DFT results

formula; symmetry; theory; result
Na₃Ta₇N₁₂(001) surface; C2/m, #12; r2SCAN meta-GGA; surface formation energy 0.95 J/m²
Y₄C₃; I4̄3d, #220; the study of doping limits (r2SCAN, against HSE06's band edges); "n-type dopability limit below the conduction-band minimum (CBM) 0.04 eV; EF − EV at the p-type doping limit 0.28 eV"
WIr; P2/m, #10; DFT (PBEsol); "G 164 GPa; Young modulus 425 GPa"
Ba3CaAl8; Pmma; a learned potential, on a structure that the potential relaxed and DFT didn't; "volume of the MLFF-optimized structure without DFT optimization 25.64 Å³ per atom; formation energy from a machine-learning potential on its own relaxed structure without DFT relaxation -0.300 eV atom⁻¹; ΔE_MLIP vs. competing phases (MLIP-relaxed, not DFT-relaxed) 13 meV atom⁻¹"
Fe₄Ge(BO₃)₄(SO₄)₂; P3̄, #147; r2SCAN+U+rVV10; layer exfoliation energy 17.9 meV/Å²
Hf₂Mo₂SiO₁₂; Pbcn, #60; r2SCAN meta-GGA; volume per atom 17.4 Å³ per atom
aluminum monoselenide (AlSe); P6₃/mmc, #194; r2SCAN+rVV10; "ρ 3.51 g cm⁻³; energy relative to competing phases 11 meV atom⁻¹; E_coh per atom 4.04 eV atom⁻¹"
HfTiRu2; Fm-3m; r2SCAN meta-GGA; volume per atom 15.7 Å³ per atom